First-principles data

BeCd2HgS4 in I-42m was studied in HSE06, where its E_f equals -0.69 eV/atom.
NaMg3CdP3 in Pmm2, #25 was studied in HSE06, where its electron effective mass equals 0.38 mₑ.
Within r²SCAN+D3(BJ)+SOC, RbScS2 in P63/mmc, #194 (in the CsScS2 lattice) is found to have a calculated minimum direct band gap of 2.685 eV.
Within PBEsol, Bi2SSe2 in C2/m, #12 is found to have an E_f of -0.35 eV/atom.
Within PBEsol, VCr7 in I4/mmm (at 2 GPa) is found to have a calculated band gap of 0.00 eV.
Ca2SnO4 (calcium orthostannate) in I4/mmm, #139 was studied in HSE06 (remark: doubtful: it includes the strain energy of another functional's geometry), where its E_f equals -2.43 eV/atom.
Within r²SCAN, kotulskite (palladium monotelluride) in P63/mmc, #194 (sheared by +3.38% between the [1-100] and [0001] axes) is found to have a DOS near EF (about ±0.2 eV) of 0.499 states/eV per atom, a mean Fermi speed of 5.895 10⁵ m/s, an energy difference ΔE with respect to the unstrained lattice of 1.272 meV per atom and a shear component of the stress tensor of 0.545 GPa.
Within BEEF-vdW, RhCo6Pt in P-6m2 is found to have a net spin moment of 1.41 Bohr magnetons per atom.
BaPt2BiSb in P21/m, #11 was studied in PBEsol, where its atomic volume equals 24.6 Å3/atom.
polar orthorhombic zirconia (-1.5% biaxial strain parallel to (010)) was studied in revTPSS, where its hole conductivity effective mass (directional harmonic mean) equals 1.840 mₑ.
Within rVV10, Sn3TiSSe7 in Cm is found to have a calculated band gap of 0.00 eV.
Within LDA, HgInGa4Te8 in P-42m, #111 (remark: doubtful: it includes the strain energy of another functional's geometry) is found to have an E_f of -0.21 eV/atom.
Within r²SCAN, SrCu2O2 in I41/amd, #141 is found to have an atomic volume of 14.7 Å3/atom.
C11H8BrN3O in P-1, #2 (pressurized to 2 GPa) was studied in RS-DDH, where its calculated band gap equals 4.05 eV.
TiGeO4 in Cmmm, #65 was studied in PBEsol, where its E_f equals -2.46 eV/atom.
Mg4Ag4Bi3Sb in I4mm, #107 was studied in HISS, where its atomic volume equals 23.3 Å3/atom.